Q: What does r2SCAN+U give for Li$_2$NiO$_3$ [C2/m]?
A: The cell volume per atom is 7.9 Å3/atom.

Task: estimate the r2SCAN result for Rb$_2$Ag$_5$Au$_5$ [Pmmm].
Answer: cell volume per atom 22.4 Å3/atom

Q: What does r2SCAN+rVV10 give for Hg$_2$CdSeS$_2$ [Cmc2$_1$]?
A: The cell volume per atom is 26.5 Å3/atom.

Q: What does r2SCAN give for CuBe$_2$Al$_4$ [Cmcm]?
A: The cell volume per atom is 13.1 Å3/atom.